Computed values

| Formula | System | Method | Remark | Isotropic ³¹P hyperfine coupling a [MHz] | Axial ³¹P hyperfine coupling b (A∥ = a + 2b) [MHz] |
|---|---|---|---|---|---|
| zinc-blende GaP | Tc on Ga's site, charge -1, spin 1/2, about C3v symmetry, nucleus: P with 4 Ga at 2.35 to 2.37 Å, 6.02 Å from the atom with the most spin, mean of 3 alike | DD-PBE0 on HSE06 geometries | the isotropic part lacks core polarization | 85.7 | 5.41 |